Computed values

amorphous SiO2 bearing 4.1 OH groups per square nanometer, C atom (in a molecule with no bond to the surface; bonded to N and 2 C; C-N 1.37 Å, C-C 1.40 to 1.41 Å) of intact adsorbed benzotriazole, adsorbate coverage of 0.69 per nm²; HSE06 ΔSCF on r2SCAN+rVV10 geometries (remark: its lab check passed, but had no case like this; one small patch, and a learned potential made the glass; the surface is metastable, as it has a lower form); C 1s binding energy (referenced to the vacuum level of the adsorbate-free surface, calibrated to one measured line) 291.20 eV
hydroxylated monoclinic HfO2(-111), with 2.3 terminal OH and 2.3 bridging OH per nm², C atom (bonded to 2 H, N and C; one of 3 alike) of intact adsorbed NEt3, coverage 0.76 per nm²; PBEsol ΔSCF on r2SCAN+rVV10 geometries (remark: its lab check passed, but had no case like this); C 1s binding energy (referenced to the vacuum level of the adsorbate-free surface, calibrated to one measured line) 290.56 eV
bare Ru(0001) slab, C atom (in C2H3O; bonded to O and C, and to Ru of the surface) of reacted MeCHO (split into C2H3O (on Ru) and H (on Ru)), adsorbate coverage of 0.99 per nm²; PBEsol ΔSCF on r2SCAN+rVV10 geometries (remark: other products may be lower); Fermi-referenced C 1s XPS binding energy calibrated to a single measured peak 285.33 eV